| Crystal | System | Functional | Remark | Result |
|---|---|---|---|---|
| InGaZnO$_4$ (space group R3m) with 6.25% Al substitution on the Ga sublattice (7.7×10²⁰ cm⁻³) | Ga/Zn layer-ordered crystal, periodic neutral dopants, pristine r2SCAN cell, no SOC | TASK on r2SCAN geometries | not checked against measurements | number of free carriers per dopant in the host's bands 0.00 |
| C-substituted SiGe (F-43m, 3.7% C occupancy on the Si site, 8.7×10²⁰ cm⁻³) | neutral dopants arranged periodically in an ordered alloy, fixed undoped r2SCAN cell, without spin-orbit interaction | r2SCAN | not checked against measurements | number of free carriers per dopant in the host's bands 0.00 |
| InAs (F-43m) at 6.25% Al occupancy of the In site (1.1×10²¹ Al atoms per cm³) | periodic dopant array, charge state q = 0, cell fixed to the undoped r2SCAN+rVV10 lattice, no SOC | r2SCAN | not checked against measurements | number of free carriers per dopant in the host's bands 0.00 |
| InGaZnO$_4$ (space group R3m) doped with 3.1×10²¹ cm⁻³ Ce on 25% of the Ga sites | Ga/Zn layer-ordered crystal, periodic neutral dopants, pristine r2SCAN cell, no SOC | HSE06 on r2SCAN geometries | not checked against measurements; one dopant per cell can't show mixed charge states | number of free carriers per dopant in the host's bands 0.00 |
| 4H-SiC (P63mc) with Ge on 2.08% of the Si sites (1.0×10²¹ cm⁻³) | periodic array of neutral dopants, site beside 4 C (hexagonal), at the undoped r2SCAN lattice, site symmetry 3m, no spin-orbit coupling | TASK on r2SCAN geometries | not checked against measurements; another form is close in energy, and other methods may prefer it | number of free carriers per dopant in the host's bands 0.00 |
| 1.56 at.% Pb-substituted Si (Fd-3m, impurity density 7.7×10²⁰ cm⁻³) | neutral dopants in a periodic supercell, undoped r2SCAN lattice parameters, without SOC | HSE06 on r2SCAN geometries | not checked against measurements | number of free carriers per dopant in the host's bands 0.00; calculated band gap of the undoped host 1.142 eV; calculated gap between the doped cell's filled and empty bands (at the sampled k-points) 1.063 eV |
| SnO2 (P42/mnm) with Ce on 4.17% of the Sn sites (1.1×10²¹ cm⁻³) | periodic array of neutral dopants, at the undoped r2SCAN lattice, no spin-orbit coupling | HSE06 on r2SCAN geometries | not checked against measurements | number of free carriers per dopant in the host's bands 0.00; calculated band gap of the undoped host 2.828 eV; calculated gap between the doped cell's filled and empty bands (at the sampled k-points) 3.083 eV |
| Al-substituted β-Ga$_2$O$_3$ (C2/m, Al on Ga sites, Al/(Al+Ga) = 8.33 at.%, 3.2×10²¹ cm⁻³) | periodic neutral impurity centers of C$_{1h}$ symmetry, 6 O in the first coordination shell, pristine r2SCAN lattice vectors, non-SOC calculation | LAK on r2SCAN geometries | not checked against measurements; another form is close in energy, and other methods may prefer it | number of free carriers per dopant in the host's bands 0.00 |
| 4H-SiC:Ge (P63mc, [Ge] = 1.3×10²¹ cm⁻³, 2.78% of C sites) | periodically repeated neutral dopants, k site coordinated by 4 Si, r2SCAN lattice constants of the pristine host, site symmetry 3m, no SOC | r2SCAN | not checked against measurements; another form is close in energy, and other methods may prefer it | number of free carriers per dopant in the host's bands 0.00 |
| Lu-doped In$_2$O$_3$ (Ia-3, 6.25% of In sites substituted, 1.9×10²¹ cm⁻³) | r2SCAN cell dimensions of the dopant-free crystal, periodic neutral dopants on 6-coordinate sites with O ligands, local point group 2, spin-orbit effects excluded | r2SCAN | not checked against measurements; another form is close in energy, and other methods may prefer it | number of free carriers per dopant in the host's bands 0.00 |
| InGaZnO4 (R3m) with Tl on 25% of the Ga sites (3.1×10²¹ cm⁻³) | crystal with Ga and Zn in separate layers, periodic array of neutral dopants, at the undoped r2SCAN lattice, no spin-orbit coupling | LAK on r2SCAN geometries | not checked against measurements | number of free carriers per dopant in the host's bands 0.00 |
| Si3Ge (P-4m2) with N on 2.08% of the Si sites (7.5×10²⁰ cm⁻³) | ordered alloy, periodic array of neutral dopants, site beside 4 Si, at the undoped r2SCAN lattice, site symmetry m, no spin-orbit coupling | HSE06 on r2SCAN geometries | not checked against measurements; one dopant per cell can't show mixed charge states | number of free carriers per dopant in the host's bands 0.00 |
| monoclinic Ga$_2$O$_3$ (β phase, C2/m) with a substitutional W density of 6.3×10²⁰/cm³ (1.67% of the Ga lattice sites) | periodic neutral impurity centers of C$_{1h}$ symmetry, 6 O in the first coordination shell, pristine r2SCAN lattice vectors, non-SOC calculation | TASK on r2SCAN geometries | not checked against measurements; one dopant per cell can't show mixed charge states | number of free carriers per dopant in the host's bands 0.00 |
| heavily tellurium-doped 4H-SiC (P6_3mc) with 1.56% silicon-site substitution (7.6×10²⁰ cm⁻³) | ordered neutral h-site dopants, 4 C neighbors, undoped-host lattice (r2SCAN), site sym. 3m, w/o SOC | HSE06 on r2SCAN geometries | not checked against measurements; another form is close in energy, and other methods may prefer it; one dopant per cell can't show mixed charge states | number of free carriers per dopant in the host's bands 0.00 |
| tetragonal SnO$_2$ (P42/mnm) doped with 5.7×10²⁰ cm⁻³ Bi (2.08% of the Sn sites) | neutral dopants in a periodic supercell, undoped r2SCAN lattice parameters, without SOC | TASK on r2SCAN geometries | not checked against measurements; one dopant per cell can't show mixed charge states | number of free carriers per dopant in the host's bands 0.00 |
| InP (F-43m) at 6.25% C occupancy of the In site (1.2×10²¹ C atoms per cm³) | periodic array of neutral dopants, at the undoped r2SCAN+rVV10 lattice, site symmetry 3m, no spin-orbit coupling | LAK on r2SCAN geometries | not checked against measurements; another form is close in energy, and other methods may prefer it; one dopant per cell can't show mixed charge states | number of free carriers per dopant in the host's bands 0.00 |
| tetragonal SnO$_2$ (P42/mnm) doped with 5.7×10²⁰ cm⁻³ Mo (2.08% of the Sn sites) | neutral dopants in a periodic supercell, undoped r2SCAN lattice parameters, without SOC | LAK on r2SCAN geometries | not checked against measurements; one dopant per cell can't show mixed charge states | number of free carriers per dopant in the host's bands 0.00 |
| SnO$_2$ (P42/mnm) with a substitutional bismuth concentration of 1.1×10²¹ cm⁻³ (4.17% of the tin positions) | neutral dopants in a periodic supercell, undoped r2SCAN lattice parameters, without SOC | HSE06 on r2SCAN geometries | not checked against measurements; one dopant per cell can't show mixed charge states | number of free carriers per dopant in the host's bands 0.00 |
| β-Ga2O3 (C2/m) with In on 2.5% of the Ga sites (9.5×10²⁰ cm⁻³) | periodic array of neutral dopants, site beside 6 O, at the undoped r2SCAN lattice, no spin-orbit coupling | HSE06 on r2SCAN geometries | not checked against measurements | number of free carriers per dopant in the host's bands 0.00; calculated band gap of the undoped host 4.151 eV; calculated gap between the doped cell's filled and empty bands (at the sampled k-points) 4.162 eV |
| InAs (F-43m) at 6.25% Sc occupancy of the In site (1.1×10²¹ Sc atoms per cm³) | periodic dopant array, charge state q = 0, cell fixed to the undoped r2SCAN+rVV10 lattice, no SOC | LAK on r2SCAN geometries | not checked against measurements | number of free carriers per dopant in the host's bands 0.00 |
| SnO$_2$ (P42/mnm) with a substitutional germanium concentration of 1.7×10²¹ cm⁻³ (6.25% of the tin positions) | neutral dopants in a periodic supercell, undoped r2SCAN lattice parameters, without SOC | HSE06 on r2SCAN geometries | not checked against measurements | number of free carriers per dopant in the host's bands 0.00; calculated band gap of the undoped host 2.827 eV; calculated gap between the doped cell's filled and empty bands (at the sampled k-points) 2.631 eV |
| InGaZnO4 (R3m) with Sb on 25% of the Ga sites (3.1×10²¹ cm⁻³) | crystal with Ga and Zn in separate layers, periodic array of neutral dopants, at the undoped r2SCAN lattice, no spin-orbit coupling | LAK on r2SCAN geometries | not checked against measurements; one dopant per cell can't show mixed charge states | number of free carriers per dopant in the host's bands 0.00 |
| Ce-substituted β-Ga$_2$O$_3$ (C2/m, Ce on Ga sites, Ce/(Ce+Ga) = 8.33 at.%, 3.2×10²¹ cm⁻³) | neutral dopants periodically arranged on sites with 6-fold oxygen coordination, undoped lattice constants from r2SCAN, SOC omitted | HSE06 on r2SCAN geometries | not checked against measurements; one dopant per cell can't show mixed charge states | number of free carriers per dopant in the host's bands 0.00 |
| Si (Fd-3m) with Ge on 1.85% of the Si sites (9.2×10²⁰ cm⁻³) | periodic array of neutral dopants, at the undoped r2SCAN lattice, no spin-orbit coupling | LAK on r2SCAN geometries | not checked against measurements | number of free carriers per dopant in the host's bands 0.00 |
| C-substituted SiGe (F-43m, 1.56% C occupancy on the Si site, 3.7×10²⁰ cm⁻³) | neutral dopants arranged periodically in an ordered alloy, fixed undoped r2SCAN cell, without spin-orbit interaction | r2SCAN | not checked against measurements | number of free carriers per dopant in the host's bands 0.00 |
| N-doped Si$_3$Ge (P-4m2, 1.5×10²¹ cm⁻³, 12.5% of Ge sites substituted) | ordered alloy, periodic array of neutral dopants, at the undoped r2SCAN lattice, site symmetry m, no spin-orbit coupling | LAK on r2SCAN geometries | not checked against measurements; another form is close in energy, and other methods may prefer it; one dopant per cell can't show mixed charge states | number of free carriers per dopant in the host's bands 0.00 |
| Si (Fd-3m) with C on 0.463% of the Si sites (2.3×10²⁰ cm⁻³) | periodic array of neutral dopants, at the undoped r2SCAN lattice, no spin-orbit coupling | TASK on r2SCAN geometries | not checked against measurements | number of free carriers per dopant in the host's bands 0.00 |
| Al-doped 3C-SiC (F-43m) with 3.12% of the C sites substituted (1.5×10²¹ cm⁻³) | neutral dopants in a periodic supercell, undoped r2SCAN lattice parameters, without SOC | TASK on r2SCAN geometries | not checked against measurements; one dopant per cell can't show mixed charge states | number of free carriers per dopant in the host's bands 0.00 |
| In2O3 (Ia-3) with Lu on 3.12% of the In sites (9.5×10²⁰ cm⁻³) | periodic array of neutral dopants, site beside 6 O, at the undoped r2SCAN lattice, site symmetry 2, no spin-orbit coupling | HSE06 on r2SCAN geometries | not checked against measurements; another form is close in energy, and other methods may prefer it | number of free carriers per dopant in the host's bands 0.00; calculated gap between the doped cell's filled and empty bands (at the sampled k-points) 2.669 eV |
| monoclinic Ga$_2$O$_3$ (β phase, C2/m) with a substitutional Al density of 9.5×10²⁰/cm³ (2.5% of the Ga lattice sites) | periodic neutral impurity centers of C$_{1h}$ symmetry, 6 O in the first coordination shell, pristine r2SCAN lattice vectors, non-SOC calculation | LAK on r2SCAN geometries | not checked against measurements; another form is close in energy, and other methods may prefer it | number of free carriers per dopant in the host's bands 0.00 |
| 0.781 at.% N-substituted Si (Fd-3m, impurity density 3.9×10²⁰ cm⁻³) | neutral dopant in a 3m configuration, repeated periodically, cell clamped at the dopant-free r2SCAN lattice, SO coupling ignored | TASK on r2SCAN geometries | not checked against measurements; another form is close in energy, and other methods may prefer it; one dopant per cell can't show mixed charge states | number of free carriers per dopant in the host's bands 0.00 |
| C-doped Si$_3$Ge (P-4m2, 1.5×10²¹ cm⁻³, 12.5% of Ge sites substituted) | neutral dopants arranged periodically in an ordered alloy, fixed undoped r2SCAN cell, without spin-orbit interaction | TASK on r2SCAN geometries | not checked against measurements | number of free carriers per dopant in the host's bands 0.00 |